At the HSE06 level, an Al atom occupying a Mg lattice site in MgIrP in Pnma, no. 62 (1-in-8 replacement) (remark: doubtful: the cell isn't fully relaxed) shows a mean density of states in a window of roughly ±0.4 eV centred on EF of 0.233 states/eV per atom.
At the SevenNet-l3i5 (machine-learned potential) level, SrPb2SnO in P4/mmm shows an incompressibility of 47 GPa.
At the PBEsol+SOC level, a (010)-oriented film of ScZrZn₃ (film thickness ~13 Å, plane indexed on the ordered lattice, Mg replacing the outermost Sc atoms) shows a mean density of states in a window of roughly ±0.2 eV centred on EF of 0.622 states/eV per atom.
According to HSE06, a neutral Ge-on-Si antisite in Sr₂AgGeSi₂ in Fmmm, no. 69 (24-site supercell) has a mean density of states in a window of roughly ±0.4 eV centred on EF of 0.145 states/eV per atom.
According to PET-OMat-S (machine-learned potential), NbV₅IrAu in Pmm2, no. 25 has a formation energy of -0.23 eV/atom.
According to r2SCAN, an InB₂P₂As(112̄0) slab in P3m1, no. 156 (t_film = 7.0 Å) has an ionization potential (IP) of 5.15 eV.
According to vdW-DF3-opt1, a Nb₆MoRu(100) slab in I4/mmm, no. 139 (t_film = 11.3 Å) has a mean density of states in a window of roughly ±0.2 eV centred on EF of 0.935 states/eV per atom.
According to TM, the (010) surface of Cr2Ag2SbS6 in C2/m (16.1 Å film) has a maximum site-projected spin moment of 2.751 Bohr magnetons.
According to r2SCAN, a F atom occupying a C lattice site (9-fold site) in TiCrC in P6̄2m, no. 189 (1-in-9 replacement) has a mean density of states in a window of roughly ±0.4 eV centred on EF of 0.501 states/eV per atom, a spin polarization near the Fermi level of -48.62 %, a total spin magnetic moment of the cell of 10.68 Bohr magnetons and a maximum site-projected spin moment of 1.481 Bohr magnetons.
According to HSE06, a S atom occupying a B lattice site in CrB-type niobium monoboride (1-in-14 replacement) has a mean density of states in a window of roughly ±0.4 eV centred on EF of 0.257 states/eV per atom.
At the mBEEF level, the (10-10) surface of ScOsGe in P-62m (6.0 Å film) shows a WF of 4.09 eV.
At the PET-OMat-S (machine-learned potential) level, HfTiNbSn in P4mm, no. 99 shows an incompressibility of 118 GPa.
At the r2SCAN level, an Al atom occupying a Cr lattice site in Cr₂MoVN₄ in P6̄m2, no. 187 (25% Al-doped) shows a lattice constant a of 2.783 Å, a lattice constant c of 10.41 Å, an average distance from the dopant site to its 6 nearest neighbors of 1.993 Å and an atomic volume change ΔΩ/Ω0 of 0.525 %.
According to r²SCAN+D3(BJ), a neutral Se vacancy (site 3 of 3) in HfSeTe in Cm (27-atom cell) has a mean density of states in a window of roughly ±0.4 eV centred on EF of 0.380 states/eV per atom.
At the r2SCAN level, Zr₃Fe₄In in C2/m, no. 12 shows an atomic volume of 15.4 Å3/atom.
According to WC, the (110) surface of Ba2Ca3Ag2 in C2/m (8.4 Å film) has a mean density of states in a window of roughly ±0.2 eV centred on EF of 0.987 states/eV per atom.
According to PET-OMAD-S (machine-learned potential), Y₄SeS₂ in R3̄m, no. 166 has an incompressibility of 73 GPa.
At the evGW0@r²SCAN level, a neutral Cl vacancy in cesium hexachloroantimonate(V) (CsSbCl₆) in R3̄, no. 148 (32-site supercell) (remark: doubtful) shows a theoretical largest spacing between adjacent energy levels near the Fermi level of 2.747 eV.
According to r2SCAN, Sr₂Rh₄ZnGa₃ in C222, no. 21 has a lattice constant a of 6.162 Å, a unit-cell parameter b of 6.168 Å and a lattice constant c of 9.958 Å.
According to rVV10, a neutral Pd vacancy (site 3 of 4) in ZrPd₉Sb₂ in P4/mmm, no. 123 (24 atoms per supercell, pure elements as reference) (remark: doubtful: it includes the strain energy of another functional's geometry) has a ΔEf of 0.68 eV.
At the LDA level, a Mg₂GaAl₂(001) slab in P2/m, no. 10 (t_film = 13.8 Å) shows a WF of 4.31 eV.
At the r2SCAN level, a neutral Ag-on-Se antisite in AgCu₂SbSe₄ in I4̄2m, no. 121 (32-site supercell) shows a mean density of states in a window of roughly ±0.4 eV centred on EF of 0.257 states/eV per atom.
According to PBEsol, BaSrGe₂ in Pmc2₁, no. 26 has a formation energy of -0.64 eV/atom.
At the vdW-DF3-opt1 level, an isolated sheet of Y₂GeCl₂ shows an ionization potential (IP) of 4.55 eV.